monoclinic Pb2SnSe3 [P2/m, no. 10], iodine substituting for selenium (site 3 of 4), 1 of 12 replaced by r2SCAN (remark: doubtful) => ΔE_sub 0.72 eV
orthorhombic TiRuSi [Pnma, no. 62], antimony substituting for silicon, with 25% antimony by r2SCAN => a-axis lattice constant 6.237 Å, b lattice parameter 3.990 Å, lattice constant c 7.334 Å, mean distance between the dopant and its 9 nearest neighbours 2.739 Å, volumetric strain based on volume per atom 5.436 %
monoclinic NaO2Cl [C2/c, no. 15], (100) slab, thickness t = 11.6 Å by MACE-MPA-0 (machine-learned potential) => surface energy γ 0.26 J m⁻²
tetragonal In5Ga2N7 [I-4m2, no. 119] by PBEsol => bulk modulus 148 GPa